Calculated properties

Formula  Symmetry  Case  Theory  Result
AlInO2  I4mm  -1% uniaxial strain along [110]  r2SCAN  a-axis length 3.616 Å; lattice parameter c 9.115 Å; mass density 4.844 g/cm³; mean nearest-neighbour distance 1.974 Å; min. Al–1NN distance 1.891 Å; longest Al bond length in the first coordination shell 1.891 Å
AlBN2  R3m  uniaxial strain ∥ [0001]: -0.8%  r2SCAN  a-axis length 2.856 Å; lattice parameter c 13.86 Å; mass density 3.348 g/cm³; mean nearest-neighbour distance 1.639 Å; min. Al–1NN distance 1.798 Å; longest Al bond length in the first coordination shell 1.860 Å
La6IrO12  R-3  -  PBEsol  a-axis length 10.22 Å; lattice parameter c 9.845 Å; mass density 6.808 g/cm³; mean nearest-neighbour distance 2.186 Å
PdCu4  I4/m  -  r2SCAN  a-axis length 5.763 Å; lattice parameter c 3.674 Å; mass density 9.814 g/cm³; mean nearest-neighbour distance 2.529 Å; min. Pd–1NN distance 2.590 Å; longest Pd bond length in the first coordination shell 2.598 Å
Be2Hg4TeSe5  Cm  under biaxial strain of -1.5% in the (001) plane  HSE06  a-axis length 7.120 Å; unit cell dimension b 12.17 Å; lattice parameter c 6.895 Å; mass density 7.463 g/cm³; mean nearest-neighbour distance 2.374 Å; min. Te–1NN distance 2.424 Å
MgCdIn  F-43m  -  r2SCAN  a-axis length 6.691 Å; mass density 5.577 g/cm³; mean nearest-neighbour distance 2.897 Å; mean nearest-neighbour (NN) distance of cadmium for a coordination number of 8 2.897 Å
K4InBr5  I4/m  -  r2SCAN  a-axis length 10.47 Å; lattice parameter c 6.607 Å; mass density 3.078 g/cm³; mean nearest-neighbour distance 3.296 Å; mean nearest-neighbour (NN) distance of bromine for a coordination number of 6 3.308 Å
La4GePTe2  P2/m  -  r2SCAN  a-axis length 7.690 Å; unit cell dimension b 4.447 Å; lattice parameter c 7.897 Å; mass density 5.947 g/cm³; mean nearest-neighbour distance 3.109 Å; lattice parameter β (conventional cell) 109.0 deg
ordered Mg0.5Zn0.5Te  Pmc21  under biaxial strain of -1.2% in the (100) plane  r2SCAN  a-axis length 4.475 Å; unit cell dimension b 7.634 Å; lattice parameter c 7.206 Å; mass density 4.653 g/cm³; mean nearest-neighbour distance 2.678 Å; min. Mg–1NN distance 2.768 Å
Ga3AlSb3As  Pm  -  r2SCAN  a-axis length 7.384 Å; unit cell dimension b 4.266 Å; lattice parameter c 7.388 Å; mass density 5.119 g/cm³; mean nearest-neighbour distance 2.563 Å; lattice parameter β (conventional cell) 109.5 deg
Mg2Zn2S3Te  Amm2  at 2 GPa  HSE06  a-axis length 3.983 Å; unit cell dimension b 8.066 Å; lattice parameter c 11.37 Å; mass density 3.664 g/cm³; mean nearest-neighbour distance 2.410 Å; min. S–1NN distance 2.362 Å
LiO8  Cm  at 3 GPa  r2SCAN  a-axis length 7.808 Å; unit cell dimension b 5.743 Å; lattice parameter c 4.864 Å; mass density 2.604 g/cm³; mean nearest-neighbour distance 1.310 Å; min. Li–1NN distance 2.003 Å
wolframite-type ScTaO4  P2/c  -  r2SCAN  a-axis length 4.816 Å; unit cell dimension b 5.703 Å; lattice parameter c 5.125 Å; mass density 6.842 g/cm³; mean nearest-neighbour distance 1.957 Å; lattice parameter β (conventional cell) 91.43 deg
ordered MgSe0.25Te0.75  R3m  under biaxial strain of -2.4% in the (0001) plane  r2SCAN  a-axis length 4.370 Å; lattice parameter c 44.78 Å; mass density 3.760 g/cm³; mean nearest-neighbour distance 2.687 Å; min. Te–1NN distance 2.743 Å; longest Te bond length in the first coordination shell 2.788 Å
RbLi2SbBr6  R-3  +0.8% biaxial strain in the (0001) plane  HSE06  a-axis length 7.018 Å; lattice parameter c 24.84 Å; mass density 3.295 g/cm³; mean nearest-neighbour distance 2.814 Å; min. Li–1NN distance 2.729 Å; longest Li bond length in the first coordination shell 2.852 Å
TiTaAuC  R3m  -  r2SCAN  a-axis length 3.109 Å; lattice parameter c 20.53 Å; mass density 12.69 g/cm³; mean nearest-neighbour distance 2.321 Å